Calculated properties

According to r2SCAN meta-GGA, Ru5AlGe4 (P4/mmm) has a Ru-4d N(E_F) per eV per Ru atom of 0.24, an Al-3p N(E_F) per eV per Al atom of 0.076, a Ge-4s N(E_F) per eV per Ge atom of 0.053 and a Ge-4p N(E_F) per eV per Ge atom of 0.069.
At the r2SCAN meta-GGA level, G-phase Nb6Fe16Si7 (Fm-3m) shows a Nb-4d N(E_F) per eV per Nb atom of 0.63, a Fe-3d N(E_F) per eV per Fe atom of 0.68 and a Si-3p N(E_F) per eV per Si atom of 0.14.
According to r2SCAN meta-GGA, Sc3Ni2In4 (P-6) has a Sc-3d N(E_F) per eV per Sc atom of 0.38, a Ni-3d N(E_F) per eV per Ni atom of 0.20, an In-5s N(E_F) per eV per In atom of 0.013 and an In-5p N(E_F) per eV per In atom of 0.14.
According to r2SCAN meta-GGA, ScFe2BC (Cmcm) has a Sc-3d N(E_F) per eV per Sc atom of 0.27, a Fe-3d N(E_F) per eV per Fe atom of 0.52, a B-2p N(E_F) per eV per B atom of 0.15 and a C-2p N(E_F) per eV per C atom of 0.13.
According to r²SCAN+rVV10, RbYbGaTe3 (Cmcm) has an Yb-5d N(E_F) per eV per Yb atom of 0.038, an Yb-4f N(E_F) per eV per Yb atom of 3.69, a Ga-4s N(E_F) per eV per Ga atom of 0.15, a Ga-4p N(E_F) per eV per Ga atom of 0.085, a Te-5s N(E_F) per eV per Te atom of 0.008 and a Te-5p N(E_F) per eV per Te atom of 0.072.
According to r2SCAN meta-GGA, Pd12PtAg3 (P4/mmm) has a Pd-4d N(E_F) per eV per Pd atom of 1.12, a Pt-5d N(E_F) per eV per Pt atom of 1.26 and an Ag-4d N(E_F) per eV per Ag atom of 0.075.
At the r2SCAN meta-GGA level, CoNi3Pd4 (C2/m) shows a Co-3d N(E_F) per eV per Co atom of 1.10, a Ni-3d N(E_F) per eV per Ni atom of 1.28 and a Pd-4d N(E_F) per eV per Pd atom of 0.64.
At the r2SCAN meta-GGA level, ScCoC2 (P4/nmm) shows a Sc-3d N(E_F) per eV per Sc atom of 0.10, a Co-3d N(E_F) per eV per Co atom of 0.24 and a C-2p N(E_F) per eV per C atom of 0.049.
At the r²SCAN+rVV10 level, Sc5Te8 (C2/m) shows a Sc-3d N(E_F) per eV per Sc atom of 0.11, a Te-5s N(E_F) per eV per Te atom of 0.004 and a Te-5p N(E_F) per eV per Te atom of 0.38.
According to r2SCAN meta-GGA, CaIr2Si (I41/amd) has a Ca-3d N(E_F) per eV per Ca atom of 0.19, an Ir-5d N(E_F) per eV per Ir atom of 0.41 and a Si-3p N(E_F) per eV per Si atom of 0.18.
According to r2SCAN meta-GGA, SrIn4Ga3 (P4/mmm) has a Sr-4d N(E_F) per eV per Sr atom of 0.19, an In-5s N(E_F) per eV per In atom of 0.087, an In-5p N(E_F) per eV per In atom of 0.21, a Ga-4s N(E_F) per eV per Ga atom of 0.053 and a Ga-4p N(E_F) per eV per Ga atom of 0.23.
According to r2SCAN meta-GGA, Ti4Cu3Au (P4mm) has a Ti-3d N(E_F) per eV per Ti atom of 0.68, a Cu-3d N(E_F) per eV per Cu atom of 0.056 and an Au-5d N(E_F) per eV per Au atom of 0.047.